Computed values

revPBE+D3(BJ) gives NaP2BiSe6 in P21 (+1% biaxial strain in the (001) plane, other dimensions held) a me* of 1.13 mₑ.
DFT-PBE gives Ba2OTe in #166 a me* of 0.42 mₑ.
DFT (LDA) gives ScSb3Se2Te4 in #160 (remark: doubtful: the gap is so narrow that the bands may be inverted) a me* of 0.34 mₑ.
DFT-PBEsol predicts that In2Ga3P5 in #160 has a me* of 0.11 mₑ.
DFT (LDA) gives Pb4SSe2Te in R3m (+0.5% biaxial strain in the (0001) plane) (remark: doubtful) a me* of 0.12 mₑ.
DFT-PBEsol predicts that HAlO2 in Pa-3 (+1.6% uniaxial strain along [001]) has a me* of 0.36 mₑ.
WC gives InGaO3 in #148 (under biaxial strain of +2.4% in the (0001) plane) a me* of 0.16 mₑ.
SCAN gives Cs2PdF6 in #225 (+2% strain applied along the [111] axis) a me* of 3.25 mₑ.
DFT (LDA) predicts that LiCrC2O6 in R32 (remark: doubtful) has a me* of 5.71 mₑ.
WC gives Pb2ZrHfO6 in #160 (+1.6% strain applied along the [0001] axis) a me* of 0.36 mₑ.
DFT-r2SCAN predicts that Zn3CdTe4 in #186 has a me* of 0.11 mₑ.
GLLB-SC predicts that tetragonal CaTiO3 ([110] axis strained by -3%, remaining dimensions unchanged) (remark: doubtful) has a me* of 0.99 mₑ.
DFT-r2SCAN gives TaNbO5 in #10 (under biaxial strain of -1% in the (100) plane) (remark: doubtful) a me* of 0.71 mₑ.
DFT-r2SCAN gives Zn7S4Se3 in #160 (under biaxial strain of +0.8% in the (0001) plane) a me* of 0.16 mₑ.
rVV10 predicts that Pb2ZnF6 in #139 has a me* of 0.83 mₑ.
revPBE gives Li2TaNbO6 in #146 (at a pressure of 4 GPa) (remark: doubtful) a me* of 1.19 mₑ.
DFT (LDA) gives GeBiSbS4 in #160 (remark: doubtful: the gap is so narrow that the bands may be inverted) a me* of 0.16 mₑ.
PBE+D3(BJ) predicts that SnSSe in #8 (under biaxial strain of -0.8% in the (001) plane) has a me* of 0.44 mₑ.
DFT-PBEsol predicts that YCu2InO4 in #12 (using the ScCu2InO4 cell parameters) has a me* of 0.53 mₑ.
rev-vdW-DF2 predicts that Sc2Ge2Te5 in #164 has a me* of 0.49 mₑ.
optB88-vdW predicts that Pb2ZrSnO6 in Pmm2 (+0.5% biaxial strain in the (001) plane) has a me* of 0.46 mₑ.
DFT-PBEsol predicts that TiWO5 in #6 (under biaxial strain of +2% in the (001) plane) (remark: doubtful) has a me* of 0.75 mₑ.
DFT-PBE gives LiGaS2 in #166 a me* of 0.45 mₑ.
DFT-PBE predicts that KNbO3 in #221 (-0.8% strain applied along the [111] axis) has a me* of 0.39 mₑ.
DFT (LDA) gives W4SSe7 in #156 (-2% strain applied along the [11-20] axis) (remark: doubtful) a me* of 0.46 mₑ.
DFT-r2SCAN predicts that alpha-WO3 in #130 (remark: doubtful) has a me* of 0.30 mₑ. Experimentally, WO3 (P21/c) has an electron mass of 0.9 m_e (298 K, approximate value).
DFT-r2SCAN gives InGaAlN3 in #186 a me* of 0.17 mₑ.
DFT-PBEsol gives ScBiAl2O6 in #146 a me* of 0.58 mₑ.
PBE+D3(BJ) gives Zn2AsBr in #3 (under biaxial strain of +0.8% in the (001) plane) a me* of 0.09 mₑ.
DFT-r2SCAN gives SrS2 in #139 a me* of 1.08 mₑ.
DFT-r2SCAN predicts that 2H-AgInO2 in P63/mmc (-3% biaxial strain in the (0001) plane) (remark: doubtful: the differences between the cells may be largely numerical noise or rounding) has a me* of 0.30 mₑ.
DFT-PBEsol gives 3R-MoS2 in R3m (+1% biaxial strain in the (0001) plane, other dimensions held) (remark: doubtful) a me* of 0.66 mₑ. In the lab, MoS2 (P63/mmc) shows an electron mass of 0.85 m_e (approximate, electron-doped surface layer, density of order 1e13 cm-2, ARPES).